DFT results

1. (2×1) Si(100) with one fluorine atom chemisorbed on each atom of the surface dimers, etch step F2(g) → F (on a further Si) + F (on the site's neighbour Si), with the surface's As-Si and Si-Si parted (the first reaction of F2 near the Si-Si back bond of (*Si)2(*SiF)SiF; doped with As; As in place of a subsurface Si, two bonds from the site), supercell cross-section 1.18 nm²: r²SCAN+rVV10 (remark: for very heavy doping, and the dopant's effect is uncertain by about 0.1 eV) change in the cell's outward dipole (with the products adsorbed, from the surface before the step) -0.10 e Å
2. α-cristobalite SiO2(101) with a single-silanol surface concentration of 4.9 × 10¹⁴ cm⁻², reaction O-SiHMe2* + H → O-SiMe2* + H2 (hydrogen abstraction by a radical; following O-H* + SiH2Me2 → O-SiHMe2* + H2; the grafted Si is bonded to one O of the surface), slab area 1.63 nm² per cell: r²SCAN+rVV10 change in the cell's outward dipole (after the step, with any gaseous product gone, from the surface before the step) -0.01 e Å